Simulation summary

When Zn2SO in Pm is calculated with SCAN (remark: doubtful: it includes the strain energy of another functional's geometry), the E_mix (ref. ZnO and ZnS, both R3m) is 76.78 meV/atom.